{"formula": "CaMn8Fe15O32", "sg": "P-1", "xc": "r2SCAN+U", "bulk modulus [GPa]": 166}
{"formula": "K2NiF4-type Ba2RuO4", "sg": "I4/mmm", "xc": "PBEsol+DMFT at 600 K", "share of the density of states projected onto magnetic ions at the poorer edge of that gap [%]": 0.00}
{"formula": "Li3Mn2(CO3)3F", "sg": "Cc", "xc": "r2SCAN+U", "bulk modulus [GPa]": 68}
{"formula": "CdAlSbSe", "sg": "Pmn21", "case": "light: sun, lifetime: 1, gap: HSE06, bands: semilocal", "xc": "a photovoltaic cell's simulation (drift-diffusion, with HSE06's gap and AMSET on r2SCAN's bands)", "PCE under solar illumination [%]": 16.1, "Voc under sunlight [V]": 0.73, "short-circuit current density Jsc normalized to solar irradiance [mA/W]": 291, "FF under sunlight [%]": 76}
{"formula": "ScGa3O6", "sg": "Ia-3", "xc": "DFT (r2SCAN)", "volume per atom [Å3/atom]": 10}
{"formula": "CsAgMoS4", "sg": "P4/n", "xc": "hybrid DFT (HSE06)", "calculated direct gap Eg^dir [eV]": 2.10}
{"formula": "Sr2Mg3HgBi4", "sg": "C2/m", "xc": "r2SCAN+rVV10", "shear modulus G [GPa]": 22, "Young's modulus [GPa]": 56}
{"formula": "Cu2Zn2O3", "sg": "C2", "xc": "DFT (r2SCAN)", "ΔHf [eV per atom]": -1.0}